First-principles data

Calculations on NbFeIrNi in P2/m, #10 with r²SCAN yield a volumetric mass density of 12.39 g/cm³, a mean nearest-neighbour distance of 2.661 Å and an average bond length from Nb to its 12 closest atoms of 2.666 Å.
With r²SCAN, we obtain for TaNi$_2$B$_4$ in Immm, #71 a volumetric mass density of 9.451 g/cm³, a mean nearest-neighbour distance of 1.937 Å, an a of 3.028 Å, a lattice parameter b of 3.182 Å, a cell length c of 12.46 Å and an average distance from the Ni site to its 7 nearest neighbors of 2.194 Å.
Calculations on GaN in P4$_2$/mnm, #136 with r²SCAN yield a volumetric mass density of 5.813 g/cm³, a mean nearest-neighbour distance of 1.920 Å, an a of 5.477 Å, a cell length c of 3.189 Å and a minimum distance from Ga to any other atom of 1.920 Å. Experimentally, GaN (P63mc) has a density of 6.1 g/cm³ (298 K).
Calculations on Na$_2$YScSeS$_3$ in Pm, #6 with r²SCAN yield a volumetric mass density of 3.333 g/cm³, a mean nearest-neighbour distance of 2.715 Å, an a of 6.777 Å, a lattice parameter b of 3.912 Å, a cell length c of 7.056 Å and an interaxial angle β in the conventional cell of 109.0 degrees.
Calculations on Li$_2$CaLa$_3$Co$_3$Cu$_3$ in C2, #5 with r²SCAN yield a volumetric mass density of 5.709 g/cm³, a mean nearest-neighbour distance of 2.536 Å, an a of 8.236 Å, a lattice parameter b of 11.36 Å, a cell length c of 5.356 Å and an interaxial angle β in the conventional cell of 103.4 degrees.
Calculations on PdAu$_3$ in I4/mmm, #139 with r²SCAN yield a volumetric mass density of 17.21 g/cm³, a mean nearest-neighbour distance of 2.859 Å, an a of 4.119 Å, a cell length c of 7.930 Å and a minimum distance from Au to any other atom of 2.859 Å.
Calculations on In$_2$GaAlN$_4$ in R3m, #160 with r²SCAN yield a volumetric mass density of 6.021 g/cm³, a mean nearest-neighbour distance of 1.971 Å, an a of 3.327 Å, a cell length c of 33.00 Å and an average distance from the N site to its 4 nearest neighbors of 2.049 Å.
With r²SCAN, we obtain for LuVS4 in C2/c a volumetric mass density of 5.014 g/cm³, a mean nearest-neighbour distance of 2.336 Å, an a of 7.558 Å, a lattice parameter b of 13.10 Å, a cell length c of 5.879 Å and an interaxial angle β in the conventional cell of 126.3 degrees.
With r²SCAN, we obtain for BaTiP$_2$ in R-3m, #166 a volumetric mass density of 4.502 g/cm³, a mean nearest-neighbour distance of 2.723 Å, an a of 3.857 Å, a cell length c of 21.22 Å and an average distance from the Ti site to its 6 nearest neighbors of 2.579 Å.
With r²SCAN, we obtain for CaFeOS in Cmc2$_1$, #36 a volumetric mass density of 3.514 g/cm³, a mean nearest-neighbour distance of 2.080 Å, an a of 3.751 Å, a lattice parameter b of 6.505 Å, a cell length c of 11.15 Å and a d$_{avg}$ (Fe site to first-shell neighbours) of 1.860 Å.
Calculations on InAl3As4 in Pm with GGA-PBEsol yield a volumetric mass density of 4.265 g/cm³, a mean nearest-neighbour distance of 2.474 Å, an a of 6.701 Å, a lattice parameter b of 4.079 Å, a cell length c of 7.058 Å and an interaxial angle β in the conventional cell of 90.05 degrees.
With r²SCAN, we obtain for Ta$_4$Cr in R-3m, #166 a volumetric mass density of 15.39 g/cm³, a mean nearest-neighbour distance of 2.720 Å, an a of 4.555 Å, a cell length c of 13.97 Å and an average distance from the Cr site to its 8 nearest neighbors of 2.746 Å.
With r²SCAN, we obtain for Nb$_6$NiAu in Pm-3, #200 a volumetric mass density of 9.902 g/cm³, a mean nearest-neighbour distance of 2.603 Å, an a of 5.147 Å and an average distance from the Ni site to its 12 nearest neighbors of 2.864 Å.
Calculations on LaAuAl5 in P4/mmm with r²SCAN yield a volumetric mass density of 5.560 g/cm³, a mean nearest-neighbour distance of 2.767 Å, an a of 4.448 Å, a cell length c of 7.106 Å and an average distance from the Au site to its 8 nearest neighbors of 2.643 Å.
Calculations on Ba$_3$SeTe$_2$ in P-3m1, #164 with GGA-PBEsol yield a volumetric mass density of 5.234 g/cm³, a mean nearest-neighbour distance of 3.383 Å, an a of 4.809 Å, a cell length c of 11.82 Å and an average distance from the Ba site to its 6 nearest neighbors of 3.405 Å.
With r²SCAN, we obtain for Ru6CrTi in No. 123 a volumetric mass density of 10.79 g/cm³, a mean nearest-neighbour distance of 2.612 Å, an a of 5.370 Å, a cell length c of 3.769 Å and an average bond length from Ru to its 12 closest atoms of 2.679 Å.